4H-SiC [P63mc], interstitial Co | r2SCAN | d_min(Co–C), q = +3 2.10 angstrom | d_min(Co–C), q = +2 2.10 angstrom | d_min(Co–C), q = +1 2.11 angstrom | d_min(Co–C), q = -1 2.00 angstrom